At the DFT (r2SCAN) level, orthorhombic La₃Au₉In₂ (Immm, no. 71) shows a N(E_F) with SOC of 0.44 per eV per atom.
At the r2SCAN+rVV10 level, triclinic C₂₀H₄₀CoN₄O₁₂ (P1̄, no. 2) shows a hole effective mass along c of 16 mₑ.
At the DFT (r2SCAN) level, orthorhombic Bi₄Cu₄Se₉ (Pnma, no. 62) shows an average atomic basin volume of bismuth from Bader analysis of 25.1 Å³, an average atomic basin volume of copper from Bader analysis of 14.3 Å³ and an average atomic basin volume of selenium from Bader analysis of 28.6 Å³.
According to r2SCAN shifted to the HSE06 gap, orthorhombic Li₂Sr₄Cd₃P₆ (Cmcm, no. 63) has a refractive index n (λ → ∞) of 2.92, a high-frequency dielectric constant ε_∞ of 8.55, a RI at 589 nm of 3.48, a Δn(λ → ∞) of 0.162, an optical birefringence at 589 nm of 0.540 and an optical absorption edge at 1 μm⁻¹ (direct transitions only) of 1.70 eV.
At the DFT (r2SCAN) level, ScIrCuAl (F-43m) shows a ħω_p of 5.66 eV, a Fermi velocity v_F (rms) of 5.79 ×10⁵ m/s and a ρλ of 9.61 ×10⁻¹⁶ Ω m².
At the r2SCAN shifted to the HSE06 gap level, rhombohedral SrCa₂WO₆ (R3̄, no. 148) shows a refractive index n (λ → ∞) of 1.98, a high-frequency dielectric constant ε_∞ of 3.91, a RI at 589 nm of 2.03, a Δn(λ → ∞) of 0.019, an optical birefringence at 589 nm of 0.024 and a reciprocal dispersive power of 27.
According to r2SCAN+U shifted to the HSE06 gap, orthorhombic CsNiScF₆ (Imma, no. 74) has a refractive index at 589 nm for light polarized along a of 1.52, a refractive index at 589 nm for light polarized along b of 1.49 and a refractive index along the c axis at 589 nm of 1.51.
At the DFT (r2SCAN) level, Sc3AgGa12 (P4/mmm) shows a maximum ρλ over the transport axes of 20.4 ×10⁻¹⁶ Ω m².
At the DFT (r2SCAN) level, LaNi2Cu10 (Fmmm) shows a width of the photon-energy range with hyperbolic dispersion of 0.00 eV and an avg. Im ε_inter for λ from 800 to 2500 nm of 48.
According to DFT (r2SCAN), rhombohedral Li₂PaUO₆ (R3̄, no. 148) has an average partial charge on lithium by Bader partitioning of 0.90 e, an average partial charge on protactinium by Bader partitioning of 3.00 e, an average partial charge on uranium by Bader partitioning of 2.83 e and an average partial charge on oxygen by Bader partitioning of -1.27 e.
At the r2SCAN+U level, cubic YVF₆ (Fm3̄m, no. 225) shows an electric field gradient V_zz at F of 7.64 ×10²¹ V/m² and a (V_xx − V_yy)/V_zz at the F site of 0.23.
At the hybrid DFT (HSE06) level, trigonal ZnNbF₆ (P312, no. 149) shows a theoretical minimum direct band gap of 2.40 eV.
At the DFT (r2SCAN) level, tetragonal Y₂Ni₄SnGe₃ (P4̄m2, no. 115) shows an electric field gradient V_zz at Y of 2.99 ×10²¹ V/m², a (V_xx − V_yy)/V_zz at the Y site of 0.28, an electric field gradient V_zz at Sn of -15.0 ×10²¹ V/m² and a (V_xx − V_yy)/V_zz at the Sn site of 0.00.
At the hybrid DFT (HSE06) level, trigonal Ba₃CeFe₂O₈ (P3̄m1, no. 164) shows a maximum absolute local magnetic moment on Fe (atomic-sphere integration) of 3.67 μB and a maximum absolute local magnetic moment on O (atomic-sphere integration) of 0.25 μB.
According to DFT (r2SCAN), orthorhombic MoAl₂ (Cmcm, no. 63) has an elastic constant C44 of 129 GPa, an elastic constant C55 of 186 GPa and an elastic constant C66 of 111 GPa.
According to DFT (r2SCAN), trigonal Mn₁₂N₅ (P3̄1m, no. 162) (remark: metallic, and in good metals electrons carry most of the heat) has a B/G of 1.22, a compressional wave velocity of 5.70 km/s, a v_t of 3.57 km/s, a mean sound velocity v_m of 3.93 km/s, a Debye temperature θ_D of 518 K and a lower limit of lattice thermal conductivity of 1.4 W/m-K.
According to DFT (r2SCAN), CdBeSe2 (Pmn21) has a m*_h,a of 0.28 mₑ, a hole effective mass along c of 1.6 mₑ and a hole mass along the b-axis of 13 mₑ.
According to DFT (r2SCAN), tetragonal Mg₂Rh₅GaB₂ (P4/mbm, no. 127) has an avg. Im ε_inter for λ from 800 to 2500 nm of 31.
According to DFT (r2SCAN), orthorhombic Mg₂RhIrSn₄ (Amm2, no. 38) has an avg. Im ε_inter for λ from 800 to 2500 nm of 21.
According to DFT (r2SCAN), ErPd2In (Fm-3m) has an Er 5d PDOS at E_F (states/eV/Er atom) of 0.57, a Pd 4d PDOS at E_F (states/eV/Pd atom) of 0.22, an In 5s PDOS at E_F (states/eV/In atom) of 0.047 and an In 5p PDOS at E_F (states/eV/In atom) of 0.57.
According to DFT (r2SCAN), monoclinic Ba₅SrAu₅ (C2/m, no. 12) has an elastic constant C11 of 43.7 GPa, an elastic constant C12 of 11.1 GPa, an elastic constant C13 of 20.3 GPa, an elastic constant C22 of 59.2 GPa, an elastic constant C23 of 10.7 GPa and an elastic constant C33 of 43.2 GPa.
At the r2SCAN+rVV10 shifted to the HSE06 gap level, cubic K₄IBr₃ (Pm3̄m, no. 221) shows an optical absorption edge at 10 μm⁻¹ (direct transitions only) of 6.22 eV, a coefficient of direct absorption for 589 nm light of 0.00 per μm and a theoretical maximum power conversion efficiency of a 0.5 μm thick solar cell from direct absorption of 0.0 %.
At the r2SCAN shifted to the HSE06 gap level, monoclinic Cs₃AlTi₂O₇ (C2/c, no. 15) shows a refractive index n (λ → ∞) of 1.72, a high-frequency dielectric constant ε_∞ of 2.96, a RI at 589 nm of 1.75, a Δn(λ → ∞) of 0.065, an optical birefringence at 589 nm of 0.070 and a reciprocal dispersive power of 40.
According to DFT (r2SCAN), LaBN2 (R-3c) has a shear modulus μ of 55.3 GPa, a modulus of elasticity in tension of 147 GPa, a Poisson's ratio σ of 0.33, a ρ_calc of 5.66 g cm⁻³, a bulk modulus B of 131 GPa and a universal anisotropy of 0.78.